First-principles data

r²SCAN+rVV10 predicts that triclinic C19H20Ru (P-1, No. 2) has a Ru-site V_zz of -8.20 ×10²¹ V/m², a η_Q(Ru) of 0.36, an unsigned quadrupole coupling constant (QCC) of Ru of 91.2 MHz and a Ru NQR frequency ν_NQR (highest line) of 26.7 MHz.
r2SCAN gives rhombohedral LaPt4CuGa2 (R-3m, No. 166) a La-site V_zz of -9.52 ×10²¹ V/m², a η_Q(La) of 0.00, an unsigned quadrupole coupling constant (QCC) of La of 47.4 MHz, a La NQR frequency ν_NQR (highest line) of 10.2 MHz, a Cu-site V_zz of -0.66 ×10²¹ V/m² and a η_Q(Cu) of 0.00.
r2SCAN gives Co3RhS6 (R-3) a Rh-site V_zz of -4.36 ×10²¹ V/m², a η_Q(Rh) of 0.00, a S-site V_zz of 5.36 ×10²¹ V/m², a η_Q(S) of 0.20, an unsigned quadrupole coupling constant (QCC) of S of 8.99 MHz and a S NQR frequency ν_NQR (highest line) of 4.53 MHz.
r²SCAN+U gives monoclinic lithium chromium diphosphate (P21, No. 4) a Li-site V_zz of 0.154 ×10²¹ V/m², a η_Q(Li) of 0.78, an unsigned quadrupole coupling constant (QCC) of Li of 0.149 MHz, a Li NQR frequency ν_NQR (highest line) of 0.082 MHz, a Cr-site V_zz of 1.27 ×10²¹ V/m² and a η_Q(Cr) of 0.67.
r²SCAN+rVV10 gives K2TeI6 (P21/c) a K-site V_zz of -0.46 ×10²¹ V/m², a η_Q(K) of 0.15, an unsigned quadrupole coupling constant (QCC) of K of 0.674 MHz, a K NQR frequency ν_NQR (highest line) of 0.338 MHz, a Te-site V_zz of 1.94 ×10²¹ V/m² and a η_Q(Te) of 0.69.
r2SCAN gives Mn2Fe2Ni2GaAl (P-4m2) a Fe-site V_zz of -1.69 ×10²¹ V/m², a η_Q(Fe) of 0.88, a Ni-site V_zz of -0.42 ×10²¹ V/m², a η_Q(Ni) of 0.85, an unsigned quadrupole coupling constant (QCC) of Ni of 1.63 MHz and a Ni NQR frequency ν_NQR (highest line) of 0.907 MHz.
r2SCAN predicts that tetragonal MnHf4N5 (I4/m, No. 87) has a Mn-site V_zz of -1.58 ×10²¹ V/m², a η_Q(Mn) of 0.00, an unsigned quadrupole coupling constant (QCC) of Mn of 12.6 MHz, a Mn NQR frequency ν_NQR (highest line) of 3.77 MHz, a Hf-site V_zz of 3.02 ×10²¹ V/m² and a η_Q(Hf) of 0.37.
r²SCAN+rVV10 predicts that orthorhombic CsAgCmSe3 (Cmcm, No. 63) has a Cs-site V_zz of 5.76 ×10²¹ V/m², a η_Q(Cs) of 0.06, an unsigned quadrupole coupling constant (QCC) of Cs of 0.478 MHz, a Cs NQR frequency ν_NQR (highest line) of 0.102 MHz, an Ag-site V_zz of -3.38 ×10²¹ V/m² and a η_Q(Ag) of 0.21.
r²SCAN+rVV10 predicts that monoclinic C12H8Cl2N2 (P21/c, No. 14) has a N-site V_zz of -10.6 ×10²¹ V/m², a η_Q(N) of 0.31, an unsigned quadrupole coupling constant (QCC) of N of 5.23 MHz, a N NQR frequency ν_NQR (highest line) of 4.33 MHz, a Cl-site V_zz of 34.4 ×10²¹ V/m² and a η_Q(Cl) of 0.14.
r2SCAN predicts that rhombohedral Cu2Sb3 (R-3c, No. 167) has a Cu-site V_zz of -1.10 ×10²¹ V/m², a η_Q(Cu) of 0.00, an unsigned quadrupole coupling constant (QCC) of Cu of 5.86 MHz, a Cu NQR frequency ν_NQR (highest line) of 2.93 MHz, a Sb-site V_zz of 13.1 ×10²¹ V/m² and a η_Q(Sb) of 0.88.
r2SCAN predicts that tetragonal La2IrAu3Al4 (P-4m2, No. 115) has a La-site V_zz of 4.81 ×10²¹ V/m², a η_Q(La) of 0.49, an unsigned quadrupole coupling constant (QCC) of La of 23.9 MHz and a La NQR frequency ν_NQR (highest line) of 5.00 MHz.
r2SCAN predicts that Pd3Au4Zn2 (Immm) has a Zn-site V_zz of 4.51 ×10²¹ V/m², a η_Q(Zn) of 0.95, an unsigned quadrupole coupling constant (QCC) of Zn of 13.3 MHz and a Zn NQR frequency ν_NQR (highest line) of 3.55 MHz.
r²SCAN+rVV10 gives monoclinic Tl6Se2S (C2/m, No. 12) a Se-site V_zz of -4.19 ×10²¹ V/m², a η_Q(Se) of 0.47, a S-site V_zz of -2.72 ×10²¹ V/m², a η_Q(S) of 0.23, an unsigned quadrupole coupling constant (QCC) of S of 4.56 MHz and a S NQR frequency ν_NQR (highest line) of 2.30 MHz.
r2SCAN predicts that ZnGa2TeS3 (P1) has a Zn-site V_zz of -1.20 ×10²¹ V/m², a η_Q(Zn) of 0.82, an unsigned quadrupole coupling constant (QCC) of Zn of 3.54 MHz, a Zn NQR frequency ν_NQR (highest line) of 0.964 MHz, a Te-site V_zz of -30.6 ×10²¹ V/m² and a η_Q(Te) of 0.57.
r²SCAN+rVV10 gives trigonal NiSeS (P3m1, No. 156) a S-site V_zz of 2.08 ×10²¹ V/m², a η_Q(S) of 0.00, an unsigned quadrupole coupling constant (QCC) of S of 3.50 MHz and a S NQR frequency ν_NQR (highest line) of 1.75 MHz.
r2SCAN predicts that trigonal Sr9Ge3N2 (P-3m1, No. 164) has a N-site V_zz of 0.13 ×10²¹ V/m², a η_Q(N) of 0.00, an unsigned quadrupole coupling constant (QCC) of N of 0.064 MHz and a N NQR frequency ν_NQR (highest line) of 0.048 MHz.
r²SCAN+rVV10 predicts that Au(O2)F (C2221) has an O-site V_zz of 21.6 ×10²¹ V/m², a η_Q(O) of 0.94, an unsigned quadrupole coupling constant (QCC) of O of 13.4 MHz, an O NQR frequency ν_NQR (highest line) of 3.58 MHz, a F-site V_zz of 14.8 ×10²¹ V/m² and a η_Q(F) of 0.66.
r2SCAN predicts that orthorhombic MgIrSi (Pnma, No. 62) has a Mg-site V_zz of -1.30 ×10²¹ V/m², a η_Q(Mg) of 0.14, an unsigned quadrupole coupling constant (QCC) of Mg of 6.26 MHz, a Mg NQR frequency ν_NQR (highest line) of 1.87 MHz, a Si-site V_zz of 3.75 ×10²¹ V/m² and a η_Q(Si) of 0.33.
r2SCAN predicts that orthorhombic Ir2CuZn8 (Immm, No. 71) has a Cu-site V_zz of -2.38 ×10²¹ V/m², a η_Q(Cu) of 0.80, an unsigned quadrupole coupling constant (QCC) of Cu of 12.7 MHz and a Cu NQR frequency ν_NQR (highest line) of 6.98 MHz.
r²SCAN+rVV10 predicts that C6H16Br4CuN2 (P-1) has a Cu-site V_zz of -13.5 ×10²¹ V/m², a η_Q(Cu) of 0.01, an unsigned quadrupole coupling constant (QCC) of Cu of 71.6 MHz and a Cu NQR frequency ν_NQR (highest line) of 35.8 MHz.
r²SCAN+U+rVV10 predicts that Tl2MnSnCl6 (R-3) has a Sn-site V_zz of 2.57 ×10²¹ V/m², a η_Q(Sn) of 0.06, a Cl-site V_zz of 7.90 ×10²¹ V/m², a η_Q(Cl) of 0.05, an unsigned quadrupole coupling constant (QCC) of Cl of 15.6 MHz and a Cl NQR frequency ν_NQR (highest line) of 7.81 MHz.
r2SCAN gives Ga3BN4 (Cm) a B-site V_zz of -0.96 ×10²¹ V/m², a η_Q(B) of 0.48, an unsigned quadrupole coupling constant (QCC) of B of 0.943 MHz and a B NQR frequency ν_NQR (highest line) of 0.489 MHz.
r2SCAN gives CaRhIrO6 (P-31c) an O-site V_zz of -5.86 ×10²¹ V/m², a η_Q(O) of 0.98, an unsigned quadrupole coupling constant (QCC) of O of 3.62 MHz and an O NQR frequency ν_NQR (highest line) of 0.962 MHz.
r2SCAN gives SrRhGa4 (Cmcm) a Sr-site V_zz of 3.58 ×10²¹ V/m², a η_Q(Sr) of 0.29, an unsigned quadrupole coupling constant (QCC) of Sr of 26.4 MHz, a Sr NQR frequency ν_NQR (highest line) of 4.38 MHz, a Rh-site V_zz of 2.89 ×10²¹ V/m² and a η_Q(Rh) of 0.34.
r²SCAN+U+rVV10 gives CsMnBr2Cl (P4/mmm) a Cs-site V_zz of -0.74 ×10²¹ V/m², a η_Q(Cs) of 0.00, an unsigned quadrupole coupling constant (QCC) of Cs of 0.061 MHz, a Cs NQR frequency ν_NQR (highest line) of 0.013 MHz, a Mn-site V_zz of -1.18 ×10²¹ V/m² and a η_Q(Mn) of 0.00.
r²SCAN+rVV10 predicts that monoclinic C6H10Cl2Cu2N2O2 (C2/c, No. 15) has a N-site V_zz of -7.05 ×10²¹ V/m², a η_Q(N) of 0.25, an unsigned quadrupole coupling constant (QCC) of N of 3.48 MHz, a N NQR frequency ν_NQR (highest line) of 2.83 MHz, a Cu-site V_zz of -5.33 ×10²¹ V/m² and a η_Q(Cu) of 0.39.
r2SCAN gives cubic Sm3Rh4Ge13 (Pm-3n, No. 223) a Rh-site V_zz of 3.32 ×10²¹ V/m² and a η_Q(Rh) of 0.00.
r²SCAN+rVV10 gives chalcopyrite silver indium diselenide a Se-site V_zz of -16.0 ×10²¹ V/m² and a η_Q(Se) of 0.70.
r²SCAN+rVV10 gives SrInP (Pnma) a Sr-site V_zz of 3.16 ×10²¹ V/m², a η_Q(Sr) of 0.04, an unsigned quadrupole coupling constant (QCC) of Sr of 23.3 MHz, a Sr NQR frequency ν_NQR (highest line) of 3.88 MHz, an In-site V_zz of 12.0 ×10²¹ V/m² and a η_Q(In) of 0.40.
r²SCAN+U gives cubic LaCu3Rh4O12 (Im-3, No. 204) a La-site V_zz of 0.00 ×10²¹ V/m², a Cu-site V_zz of -7.15 ×10²¹ V/m², a η_Q(Cu) of 0.31, an unsigned quadrupole coupling constant (QCC) of Cu of 38.0 MHz, a Cu NQR frequency ν_NQR (highest line) of 19.3 MHz and a Rh-site V_zz of 7.68 ×10²¹ V/m².
r2SCAN gives CrFeAs2 (Pnnm) a Cr-site V_zz of -2.90 ×10²¹ V/m², a η_Q(Cr) of 0.31, an unsigned quadrupole coupling constant (QCC) of Cr of 10.5 MHz, a Cr NQR frequency ν_NQR (highest line) of 5.34 MHz, a Fe-site V_zz of -7.20 ×10²¹ V/m² and a η_Q(Fe) of 0.34.
r2SCAN predicts that tetragonal Zr2Si2TeS (P4mm, No. 99) has a Si-site V_zz of -5.27 ×10²¹ V/m², a η_Q(Si) of 0.01, a Te-site V_zz of 5.31 ×10²¹ V/m², a η_Q(Te) of 0.00, a S-site V_zz of -4.81 ×10²¹ V/m² and a η_Q(S) of 0.00.